DFT results

pristine (0001) facet of hexagonal-phase La₂O₃, surface O atom (bonded to 4 La; 0.7 Å below the adsorbate-free surface's top heavy atom) beside intact adsorbed aniline, coverage = 0.83/nm2 | r2SCAN+rVV10 | shortest O–La bond length: 2.35 Å | max. O-La bond distance: 2.80 Å